Crystal & Symmetry & Theory & Remark & Mixing energy relative to CdS and MgS in the F-43m structure [meV per atom] \\
\hline
ordered Mg0.25Cd0.75S & P-43m & LDA & doubtful: it includes the strain energy of another functional's geometry & -0.076 \\